Calculated properties

* amorphous InGaZnO4 of low density (5.53 g/cm³), O atom (bonded to 1 In, 1 Ga and 2 Zn; 3.17 Å from the defect) at an O vacancy (charge 0; the missing O was bonded to 2 In, 1 Ga and 1 Zn; nearest metals Zn at 1.5 Å, Ga at 1.6 Å, In at 2.3 Å, In at 2.6 Å and Zn at 3.8 Å): DFT-r2SCAN (remark: not checked against measurements; a learned potential made the glass; with the core hole its sign may differ) initial-state O 1s core-level shift (CLS) from the mean O binding energy in the defect-free film 0.04 eV, O 1s binding energy shift without final-state effects, relative to the same atom in the absence of the defect -0.16 eV